DFT results

Compound, Symmetry, System, Functional, Cutoff frequency for 50% of the phonon heat transport [1/cm], Cutoff frequency for 90% of the phonon heat transport [1/cm]
Ca2Ta2O7, C2/m, at 600 K, r2SCAN, 47, 256
triclinic Ba2P2TeO9, #2, 300 K, r2SCAN, 37, 118
monoclinic Ba2SrCaTe4, #10, 600 K, r2SCAN+rVV10, 42, 83
tetragonal Zr2TiNi4Sb4, #121, 300 K, r2SCAN, 55, 145
trigonal EuGa2Si2O8, #147, 600 K, r2SCAN, 52, 204
LiGe2N3, Cmc21, at 300 K, r2SCAN, 89, 203
tetragonal MgZrPt2Bi2, #122, 300 K, r2SCAN, 39, 73
monoclinic CrTi2S6, #12, 600 K, r2SCAN+rVV10, 56, 144
monoclinic Cu2CdSnSeS3, #8, 300 K, r2SCAN, 30, 57
WC-type molybdenum phosphide, -, 300 K, r2SCAN, 116, 216
SrCaIn4O8, R3m, at 300 K, r2SCAN, 48, 140
monoclinic Ba2Ag(BO3)2, #12, 600 K, r2SCAN, 50, 262